Simulation summary

With harmonic transition-state theory on rev-vdW-DF2, we obtain for chd* → cyclo[CH2CHCHCHCHCH]* + H* on Ru(0001) at a C2H5 precoverage of 4.9 nm⁻² (1.02 nm² cell, chd: 1,3-cyclohexadiene) (remark: this method missed its lab check on clean surfaces' barriers; the layer has a lower arrangement that the search missed; the layer rearranges into a higher form than its reference, and a lower one may exist; the search may have missed a lower arrangement of the layer; may be too fast, as any rise to the separated fragments isn't counted) a log10 of the forward rate constant in s⁻¹ at 200 °C of 11.4, a log10 of the forward rate constant in s⁻¹ at 300 °C of 11.7 and a log10 of the forward rate constant in s⁻¹ at 400 °C of 12.0.
With harmonic transition-state theory on r²SCAN+rVV10//rev-vdW-DF2, we obtain for amidinate ligand loss Al(Me-amd)(C2H5)2* → Al(C2H5)2* + Me-amd* on mixed Al/Ru-terminated RuAl(110) (Me-amd: N,N'-dimethylacetamidinate) (remark: the same calculation in rev-vdW-DF2 missed its lab check on barriers; the slab's lower magnetic state isn't used) a log10 of the forward rate constant in s⁻¹ at 200 °C of 9.1, a log10 of the forward rate constant in s⁻¹ at 300 °C of 9.8, a log10 of the forward rate constant in s⁻¹ at 400 °C of 10.4, a log10 of the reverse reaction rate per site in s⁻¹ at unit coverages and 300 °C of 8.8 and a base-10 logarithm of the reactive sticking coefficient at 300 °C of 0.0.
Calculations on the reaction Al(CH3)3* → Al(CH3)2* + CH3* on Al/Ni-terminated NiAl(110) precovered with 3.2 PF3 per nm² (0.94 nm² cell) with harmonic transition-state theory on RPBE//rev-vdW-DF2 (remark: it may split as it lands; the reactant is unbound in this method, so this means little) yield a log10 of the forward rate constant in s⁻¹ at 200 °C of 11.3, a log10 of the forward rate constant in s⁻¹ at 300 °C of 11.5 and a log10 of the forward rate constant in s⁻¹ at 400 °C of 11.7.
Calculations on SiF3I* → SiF2I* + F* on Si-terminated HfSi(210) (b < c < a) with harmonic transition-state theory on rev-vdW-DF2 (remark: this method missed its lab check on barriers; only an estimate, as no saddle converged) yield a log10 of the forward rate constant in s⁻¹ at 200 °C of 7.2, a log10 of the forward rate constant in s⁻¹ at 300 °C of 8.0, a log10 of the forward rate constant in s⁻¹ at 400 °C of 8.6, a log10 of the reverse reaction rate per site in s⁻¹ at unit coverages and 300 °C of -5.1 and a base-10 logarithm of the reactive sticking coefficient at 300 °C of -2.4.
With harmonic transition-state theory on rev-vdW-DF2, we obtain for adsorbed CH3N(CH2)CH3 → adsorbed CH3N(CH2)CH2 + adsorbed H on η2-CuAl(001) with Al/Cu termination, lattice axes labelled so that b < c < a (remark: this method missed its lab check on barriers) a log10 of the forward rate constant in s⁻¹ at 200 °C of -0.8, a log10 of the forward rate constant in s⁻¹ at 300 °C of 1.6, a log10 of the forward rate constant in s⁻¹ at 400 °C of 3.3 and a log10 of the reverse reaction rate per site in s⁻¹ at unit coverages and 300 °C of 0.7.
Calculations on the reaction SiHCl3* → SiCl3* + H* on Si-terminated NbSi2(10-12) precovered with 3.9 N(CH3)2 per nm² (1.53 nm² cell) with harmonic transition-state theory on RPBE//rev-vdW-DF2 (remark: the surface itself rearranges; the barrier may be too low, as DFT didn't follow the whole path; may be too fast, as any rise to the separated fragments isn't counted; the reactant is unbound in this method, so this means little) yield a log10 of the forward rate constant in s⁻¹ at 200 °C of -1.5, a log10 of the forward rate constant in s⁻¹ at 300 °C of 1.0 and a log10 of the forward rate constant in s⁻¹ at 400 °C of 2.7.
Calculations on HCO* → CH* + O* on Mo(110) precovered with 10.7 O/nm² (slab cell with a surface area of 1.12 nm²) with harmonic transition-state theory on r²SCAN+rVV10//rev-vdW-DF2 (remark: the same calculation in rev-vdW-DF2 missed its lab check on clean surfaces' barriers; the layer has a lower arrangement that the search missed) yield a log10 of the forward rate constant in s⁻¹ at 200 °C of 6.3, a log10 of the forward rate constant in s⁻¹ at 300 °C of 7.4, a log10 of the forward rate constant in s⁻¹ at 400 °C of 8.2 and a log10 of the reverse reaction rate per site in s⁻¹ at unit coverages and 300 °C of -5.1.
With harmonic transition-state theory on optB88-vdW//rev-vdW-DF2, we obtain for the MoSi2(110) surface step SiH2I2(a) → SiH2I(a) + I(a) (tetragonal phase, Mo/Si-terminated) (remark: the same calculation in rev-vdW-DF2 missed its lab check on barriers; it probably has a faster way to split; further bonds break past the saddle) a log10 of the forward rate constant in s⁻¹ at 200 °C of 10.7, a log10 of the forward rate constant in s⁻¹ at 300 °C of 11.0, a log10 of the forward rate constant in s⁻¹ at 400 °C of 11.2, a log10 of the reverse reaction rate per site in s⁻¹ at unit coverages and 300 °C of 9.7 and a base-10 logarithm of the reactive sticking coefficient at 300 °C of 0.0.
With harmonic transition-state theory on r²SCAN+rVV10//rev-vdW-DF2, we obtain for dissociation of adsorbed cyclo[C(CH3)(SiCl)CHCHCHCH] into adsorbed cyclo[C(CH3)(Si)CHCHCHCH] and adsorbed Cl on the Si-terminated ZrSi2(021) slab (axis convention c < a < b) (remark: the same calculation in rev-vdW-DF2 missed its lab check on barriers) a log10 of the forward rate constant in s⁻¹ at 200 °C of 9.0, a log10 of the forward rate constant in s⁻¹ at 300 °C of 9.9, a log10 of the forward rate constant in s⁻¹ at 400 °C of 10.5 and a log10 of the reverse reaction rate per site in s⁻¹ at unit coverages and 300 °C of 0.4.
Calculations on the reaction Zn(C2H5)2* → Zn(C2H5)* + C2H5* on Ir(111) precovered with 2.5 Me-amd per nm² (1.61 nm² cell, Me-amd: N,N'-dimethylacetamidinate) with harmonic transition-state theory on rev-vdW-DF2 (remark: this method missed its lab check on clean surfaces' barriers; an adsorbed state may be short-lived; the saddle is mainly another motion than the bond's breaking; may be too fast, as any rise to the separated fragments isn't counted) yield a log10 of the forward rate constant in s⁻¹ at 200 °C of 11.9, a log10 of the forward rate constant in s⁻¹ at 300 °C of 12.0 and a log10 of the forward rate constant in s⁻¹ at 400 °C of 12.1.
With harmonic transition-state theory on optB88-vdW//rev-vdW-DF2, we obtain for the reaction AlClI3* → AlI3* + Cl* on Al/Cu-terminated θ-CuAl2(101) (remark: the same calculation in rev-vdW-DF2 missed its lab check on barriers; the path may rise further; only an estimate, as no saddle converged; further bonds break past the saddle) a log10 of the forward rate constant in s⁻¹ at 200 °C of 9.6, a log10 of the forward rate constant in s⁻¹ at 300 °C of 10.1, a log10 of the forward rate constant in s⁻¹ at 400 °C of 10.5 and a log10 of the reverse reaction rate per site in s⁻¹ at unit coverages and 300 °C of 4.7.
With harmonic transition-state theory on optB88-vdW//rev-vdW-DF2, we obtain for CH2CH(a) → CH2(a) + CH(a), CoSi2(110), Co/Si termination (remark: the same calculation in rev-vdW-DF2 missed its lab check on barriers) a log10 of the forward rate constant in s⁻¹ at 200 °C of 1.3, a log10 of the forward rate constant in s⁻¹ at 300 °C of 3.3, a log10 of the forward rate constant in s⁻¹ at 400 °C of 4.7 and a log10 of the reverse reaction rate per site in s⁻¹ at unit coverages and 300 °C of 2.5.
Calculations on the cleavage of Si3H8* into SiH3SiH2SiH2* and H* on the (100) face of Co/Si-terminated CoSi predosed with 3.2 Me-amd per square nanometre (1.56 nm² cell, Me-amd: N,N'-dimethylacetamidinate) with harmonic transition-state theory on rev-vdW-DF2 (remark: this method missed its lab check on clean surfaces' barriers; it may split as it lands; the layer has a lower arrangement that the search missed) yield a log10 of the forward rate constant in s⁻¹ at 200 °C of 8.0, a log10 of the forward rate constant in s⁻¹ at 300 °C of 8.9 and a log10 of the forward rate constant in s⁻¹ at 400 °C of 9.4.
Calculations on SiH2I2* dissociation to SiHI2* and H* on C54-phase TiSi2(131) with mixed Si/Ti termination (indexed with a < b < c) with harmonic transition-state theory on r²SCAN+rVV10//rev-vdW-DF2 (remark: the same calculation in rev-vdW-DF2 missed its lab check on barriers; an adsorbate has partly split; it probably has a faster way to split) yield a log10 of the forward rate constant in s⁻¹ at 200 °C of 10.1, a log10 of the forward rate constant in s⁻¹ at 300 °C of 10.6 and a log10 of the forward rate constant in s⁻¹ at 400 °C of 11.1.
Calculations on SiCl4(ad) → SiCl3(ad) + Cl(ad) on RuSi(110) (CsCl prototype, Ru/Si-terminated) with CO precoverage 6.2 nm⁻² (slab cell with a surface area of 0.97 nm²) with harmonic transition-state theory on rev-vdW-DF2 (remark: this method missed its lab check on clean surfaces' barriers; may be too fast, as any rise to the separated fragments isn't counted; DFT didn't follow the whole path) yield a log10 of the forward rate constant in s⁻¹ at 200 °C of 0.0, a log10 of the forward rate constant in s⁻¹ at 300 °C of 2.1, a log10 of the forward rate constant in s⁻¹ at 400 °C of 3.5 and a base-10 logarithm of the reaction probability per incident gas molecule at 300 °C, if not blocked by the layer of -10.2.
With harmonic transition-state theory on rev-vdW-DF2, we obtain for the reaction Hf(N(CH3)2)* + H* → Hf* + HN(CH3)2* on Hf/N-terminated HfN(100) (remark: this method missed its lab check on barriers; the saddle is only one stage's, and another may be higher; DFT didn't follow the whole path) a log10(kf/s⁻¹) at 200 °C, per site at unit coverages of -8.3, a log10(kf/s⁻¹) at 300 °C, per site at unit coverages of -4.6, a log10(kf/s⁻¹) at 400 °C, per site at unit coverages of -1.9 and a log10 of the reverse reaction rate per site in s⁻¹ at unit coverages and 300 °C of 8.7.
With harmonic transition-state theory on r²SCAN+rVV10//rev-vdW-DF2, we obtain for the reaction NiCl2* → NiCl* + Cl* on Si-terminated NiSi2(111) precovered with 8.7 Cl per nm² (slab cell with a surface area of 1.15 nm²) (remark: the same calculation in rev-vdW-DF2 missed its lab check on clean surfaces' barriers; the surface itself rearranges; the saddle has no imaginary mode on a rigid slab) a log10 of the forward rate constant in s⁻¹ at 200 °C of 6.6, a log10 of the forward rate constant in s⁻¹ at 300 °C of 7.8 and a log10 of the forward rate constant in s⁻¹ at 400 °C of 8.6.
Calculations on the conversion of *cyclo[C(CH2CH3)CH(O)CHCHCH] to *EtCp and *O on the (100) facet of Rh with harmonic transition-state theory on r²SCAN+rVV10//rev-vdW-DF2 (remark: the same calculation in rev-vdW-DF2 missed its lab check on barriers) yield a log10 of the forward rate constant in s⁻¹ at 200 °C of 5.9, a log10 of the forward rate constant in s⁻¹ at 300 °C of 7.2, a log10 of the forward rate constant in s⁻¹ at 400 °C of 8.1 and a log10 of the reverse reaction rate per site in s⁻¹ at unit coverages and 300 °C of -1.9.
Calculations on the reaction SiH2I2* → SiHI2* + H* on Ni/Si-terminated NiSi(111) precovered with 0.6 iPr-dad per nm² (1.54 nm² cell, iPr-dad: 1,4-diisopropyl-1,4-diazabutadiene) with harmonic transition-state theory on optB88-vdW//rev-vdW-DF2 (remark: the same calculation in rev-vdW-DF2 missed its lab check on clean surfaces' barriers; an adsorbed state may be short-lived; a lower path, on which other bonds change too, may exist; further bonds break past the saddle) yield a log10 of the forward rate constant in s⁻¹ at 200 °C of 0.5, a log10 of the forward rate constant in s⁻¹ at 300 °C of 2.7 and a log10 of the forward rate constant in s⁻¹ at 400 °C of 4.2.
Calculations on the reaction HCO* → CO* + H* on Si-terminated Mo5Si3(110) with harmonic transition-state theory on RPBE//rev-vdW-DF2 yield a log10 of the forward rate constant in s⁻¹ at 200 °C of 7.4, a log10 of the forward rate constant in s⁻¹ at 300 °C of 8.4, a log10 of the forward rate constant in s⁻¹ at 400 °C of 9.2 and a log10 of the reverse reaction rate per site in s⁻¹ at unit coverages and 300 °C of -1.3.
With harmonic transition-state theory on optB88-vdW//rev-vdW-DF2, we obtain for the reaction Si3H8* → SiH3SiHSiH3* + H* on Si-terminated PtSi(011) (axes b < a < c) precovered with 6.3 Cl per nm² (1.58 nm² cell) (remark: the same calculation in rev-vdW-DF2 missed its lab check on clean surfaces' barriers; the surface itself rearranges) a log10 of the forward rate constant in s⁻¹ at 200 °C of 1.5, a log10 of the forward rate constant in s⁻¹ at 300 °C of 3.0, a log10 of the forward rate constant in s⁻¹ at 400 °C of 4.1, a log10 of the reverse reaction rate per site in s⁻¹ at unit coverages and 300 °C of 7.8 and a base-10 logarithm of the reaction probability per incident gas molecule at 300 °C, if not blocked by the layer of -9.3.
With harmonic transition-state theory on optB88-vdW//rev-vdW-DF2, we obtain for the reaction H2O* + O* → 2 OH* on Si-terminated TaSi2(10-12) precovered with 11.8 O per nm² (slab cell with a surface area of 1.53 nm²) (remark: the same calculation in rev-vdW-DF2 missed its lab check on clean surfaces' barriers; the surface itself rearranges; the layer rearranges into a lower form than its reference; the layer has a lower arrangement that the search missed; the barrier may be too low, as DFT didn't follow the whole path) a log10(kf/s⁻¹) at 200 °C, per site at unit coverages of 8.9, a log10(kf/s⁻¹) at 300 °C, per site at unit coverages of 9.6, a log10(kf/s⁻¹) at 400 °C, per site at unit coverages of 10.0 and a log10 of the reverse reaction rate per site in s⁻¹ at unit coverages and 300 °C of -10.1.
With harmonic transition-state theory on r²SCAN+rVV10//rev-vdW-DF2, we obtain for dissociation of adsorbed MoOCl4 into MoOCl3* and Cl* on Si-terminated Mo3Si(110) bearing 3.0 N(CH3)2 per nm² (slab cell with a surface area of 1.35 nm²) (remark: the same calculation in rev-vdW-DF2 missed its lab check on clean surfaces' barriers; the layer rearranges into a higher form than its reference, and a lower one may exist; may be too fast, as any rise to the separated fragments isn't counted) a log10 of the forward rate constant in s⁻¹ at 200 °C of 10.7, a log10 of the forward rate constant in s⁻¹ at 300 °C of 11.0, a log10 of the forward rate constant in s⁻¹ at 400 °C of 11.3 and a base-10 logarithm of the reaction probability per incident gas molecule at 300 °C, if not blocked by the layer of 0.0.
With harmonic transition-state theory on optB88-vdW//rev-vdW-DF2, we obtain for the surface step SiH3N(C(CH3)(NCH3))(CH3)* → SiH2N(C(CH3)(NCH3))(CH3)* + H* on the Sc/Si-terminated ScSi(010) surface (axes c < a < b) (remark: the same calculation in rev-vdW-DF2 missed its lab check on barriers; it probably has a faster way to split) a log10 of the forward rate constant in s⁻¹ at 200 °C of 10.9, a log10 of the forward rate constant in s⁻¹ at 300 °C of 11.3, a log10 of the forward rate constant in s⁻¹ at 400 °C of 11.7, a log10 of the reverse reaction rate per site in s⁻¹ at unit coverages and 300 °C of 8.1 and a base-10 logarithm of the reactive sticking coefficient at 300 °C of 0.0.
Calculations on the reaction Ta(NH3)Cp(CO)3* → TaCp(CO)3* + NH3* on N-terminated ε-TaN(10-11) with harmonic transition-state theory on RPBE//rev-vdW-DF2 yield a log10 of the forward rate constant in s⁻¹ at 200 °C of 13.0, a log10 of the forward rate constant in s⁻¹ at 300 °C of 13.1, a log10 of the forward rate constant in s⁻¹ at 400 °C of 13.1 and a log10 of the reverse reaction rate per site in s⁻¹ at unit coverages and 300 °C of -6.7.
Calculations on the surface step Al(acac)(CH3)2* → Al(CH3)2* + acac* on the copper (111) surface (acac: acetylacetonate) with harmonic transition-state theory on optB88-vdW//rev-vdW-DF2 (remark: the same calculation in rev-vdW-DF2 missed its lab check on barriers; DFT didn't follow the whole path) yield a log10 of the forward rate constant in s⁻¹ at 200 °C of -3.4, a log10 of the forward rate constant in s⁻¹ at 300 °C of -0.6, a log10 of the forward rate constant in s⁻¹ at 400 °C of 1.4, a log10 of the reverse reaction rate per site in s⁻¹ at unit coverages and 300 °C of 12.0 and a base-10 logarithm of the reactive sticking coefficient at 300 °C of -10.0.
With harmonic transition-state theory on rev-vdW-DF2, we obtain for dissociation of adsorbed AlH3Cl into AlH2Cl* and H* on Al-terminated Ni2Al3(10-11) (remark: this method missed its lab check on barriers) a log10 of the forward rate constant in s⁻¹ at 200 °C of 10.0, a log10 of the forward rate constant in s⁻¹ at 300 °C of 10.7, a log10 of the forward rate constant in s⁻¹ at 400 °C of 11.1 and a log10 of the reverse reaction rate per site in s⁻¹ at unit coverages and 300 °C of 8.9.
With harmonic transition-state theory on optB88-vdW//rev-vdW-DF2, we obtain for the reaction Ti(N(CH3)2)CpN* → Ti(N(CH3)2)(Cp)* + N* on N/Ti-terminated TiN(100) (remark: the same calculation in rev-vdW-DF2 missed its lab check on barriers) a log10 of the forward rate constant in s⁻¹ at 200 °C of -16.4, a log10 of the forward rate constant in s⁻¹ at 300 °C of -11.2, a log10 of the forward rate constant in s⁻¹ at 400 °C of -7.5 and a log10 of the reverse reaction rate per site in s⁻¹ at unit coverages and 300 °C of 11.0.
With harmonic transition-state theory on optB88-vdW//rev-vdW-DF2, we obtain for the reaction SiH3N(CH3)2* → N(CH3)2* + SiH3* on Ni-terminated δ-Ni2Si(100) (axes b < a < c) precovered with 13.4 Si per nm² (slab cell with a surface area of 1.05 nm²) (remark: the same calculation in rev-vdW-DF2 missed its lab check on clean surfaces' barriers; the surface itself rearranges; may be too fast, as any rise to the separated fragments isn't counted) a log10 of the forward rate constant in s⁻¹ at 200 °C of 7.1, a log10 of the forward rate constant in s⁻¹ at 300 °C of 8.0, a log10 of the forward rate constant in s⁻¹ at 400 °C of 8.7 and a base-10 logarithm of the reactive sticking coefficient at 300 °C of -2.4.